{"compound": "4H-silicon carbide", "system": "Re-for-Si substitution, 4H polytype, charge 0, spin 1/2, on the hexagonal site of Si, about Cs symmetry, nucleus: Si with 4 C at 1.88 to 1.90 Å, 3.1 Å from the atom with the most spin, mean of 2 alike", "method": "HSE06", "remark": "a mean over unlike nuclei or directions", "net spin on the atom (in its Voronoi cell) [electrons]": 0.019, "net s spin on the atom (in its PAW sphere) [electrons]": 0.005, "net p spin on the atom (in its PAW sphere) [electrons]": 0.011, "net d spin on the atom (in its PAW sphere) [electrons]": 0.001}